Calculated properties

PET-OMat-S (machine-learned potential) predicts that Nb3AsP2 in No. 187 has a cell volume per atom of 16.7 Å³/atom.
r2SCAN predicts that SrClI in No. 129 has a lowest ω_opt(Γ) (< 0 if imaginary) of 55.37 cm-1, an average ε∞ of 3.645, a static refractive index n(0) averaged over directions of 1.909 and an optical birefringence (extraordinary minus ordinary) of -0.010.
HSEsol gives ordered In0.25Ga0.75P0.5Sb0.5 in No. 6 (remark: without LO-TO splitting) an ω_max(Γ) of 347 cm-1.
LDA gives CaSnS2 in No. 123 (remark: without LO-TO splitting) an ω_max(Γ) of 236 cm-1.
r2SCAN gives CrAl in No. 221 (remark: not the ground state) a cell volume per atom of 13.9 Å³/atom.
G0W0+BSE gives SrZrSeO6 in P312 (on the lattice of SrZrTeO6) an Eb (lowest direct exciton) of 0.952 eV and a BSE refractive index at 589 nm of 2.001.
AM05 predicts that RbF2 in No. 139 has a cell volume per atom of 19.8 Å³/atom.
r2SCAN gives BaSeI in No. 71 (remark: without LO-TO splitting) an ω_max(Γ) of 279 cm-1.